When Lu2Bi2In2S9 (P21/m) is calculated with r2SCAN+rVV10, the modulus of rigidity (G) is 23 GPa and the elastic modulus is 57 GPa.
We ran r2SCAN+rVV10 on Ca4Sc7HfZr4AsS23 (P1) and found that its volumetric mass density is 3.26 g cm⁻³, its energy relative to competing phases is 23 meV per atom and its crystal binding energy relative to isolated atoms is 5.65 eV/atom.
When CsSrTaO4 (Pnma) is calculated with r2SCAN meta-GGA, the cell volume per atom is 20.8 Å³/atom.
We ran HSE06 hybrid DFT on Tb2Hf2O7 (Ama2) (remark: without LO-TO splitting) and found that its highest Γ-point phonon frequency is 817 1/cm.
We ran r2SCAN meta-GGA on Ni3Sn2Sb (Immm) and found that its magnetic moment per atom is 0.00 μB/atom.
We ran r2SCAN meta-GGA on Hg4Hf5N4 (R-3m) and found that its volumetric mass density is 14.25 g cm⁻³, its energy relative to competing phases is 67 meV per atom, its crystal binding energy relative to isolated atoms is 5.21 eV/atom and its D(E_F) is 0.45 per eV per atom.
We ran r2SCAN meta-GGA on KMgBi (Pnma) and found that its compression modulus is 27 GPa.
When BaPd2Be (I4/mmm) is calculated with a learned potential, on a structure that the potential relaxed and DFT didn't, the V_MLIP (MLIP-relaxed geometry, not DFT-relaxed) is 22.21 Å³/atom, the MLIP formation energy (MLIP-relaxed structure, no DFT relaxation) is -0.429 eV/atom and the MLIP energy above competing phases (MLIP-relaxed structure, no DFT relaxation) is 176 meV per atom.
We ran r2SCAN meta-GGA on Ca3MgSnTe5 (P3m1) and found that its formation energy per atom is -1.38 eV/atom.
We ran HSE06+TS (on r2SCAN+rVV10's structures) on Sb(BF4)F4 (Cmcm) (scheme: MBD-FI, parts: molecules) and found that its HSE06+TS lattice energy is 41.4 kJ mol⁻¹.
We ran r2SCAN meta-GGA on ScRu3Be2Al6 (P6/mmm) and found that its compression modulus is 152 GPa.
We ran r2SCAN meta-GGA on the (-231) Y15Ga3TeS11 surface (P1) (remark: on the first side of (−231), N next to Y, H to Ga and Y) and found that its dissociation barrier of adsorbed NH3 (r2SCAN) is 0.87 eV, its adsorption energy ΔE_ads of NH3 dissociated into neighboring fragments, calculated with r2SCAN is -1.17 eV and its r2SCAN transition-state energy for NH3 dissociation is -0.17 eV.
We ran r2SCAN meta-GGA on Ca3Nb4O12Cl2 (C2/c) and found that its formation energy per atom is -3.06 eV/atom.
We ran HSEsol on Ag8BiIn8Te7S7At (P1) and found that its calculated band-gap energy is 0.66 eV.
When Nb5VC3 (P31m) is calculated with r2SCAN meta-GGA, the modulus of rigidity (G) is 102 GPa and the elastic modulus is 266 GPa.
When a neutral Ge vacancy in V2Ge2N (P63/mmc) (Ge-rich) is calculated with r2SCAN meta-GGA, the defect formation enthalpy ΔH_f is 0.60 eV.
When Pb3BiRu4O13 (Cm) is calculated with r2SCAN meta-GGA, the magnetic moment per atom is 0.01 μB/atom.
We ran r2SCAN meta-GGA on the (0001) CuZr8N8S5 surface (R3m) and found that its H adsorption energy (r2SCAN) is -1.28 eV.
When the (11-20) surface of HfNi6InGa6 (R-3m) is calculated with r2SCAN meta-GGA (remark: on the HfNi2InGa2 side of (11−20), C next to Hf, H to Hf and Ni), the activation barrier E_a for dissociative adsorption of CH4(g) calculated with the r2SCAN functional is 0.32 eV, the dissociation barrier of adsorbed CH4 (r2SCAN) is 0.64 eV, the r2SCAN transition-state energy for CH4 dissociation is 0.32 eV and the adsorption energy ΔE_ads of CH4 dissociated into neighboring fragments, calculated with r2SCAN is -0.24 eV.
We ran r2SCAN meta-GGA on the (001) PdPtSe2 surface (P42/m) and found that its work function is 5.14 eV.
We ran r2SCAN+U on mullite-type Bi2Fe4O9 and found that its modulus of rigidity (G) is 45 GPa and its elastic modulus is 116 GPa.
When YAlI2Br4 (P-1) is calculated with r2SCAN+D4, the volumetric mass density is 3.77 g cm⁻³ and the energy relative to competing phases is 25 meV per atom.
When strontium zincate (SrZnO2) (Pnma) is calculated with the study of doping limits (r2SCAN, against HSE06's band edges), the VBM-referenced Fermi energy at the hole-doping limit is 0.34 eV and the n-type doping limit (E_CBM − E_F) is 0.13 eV.
We ran HSE06 hybrid DFT on WTeSe (P-6m2) and found that its calculated band-gap energy is 0.89 eV.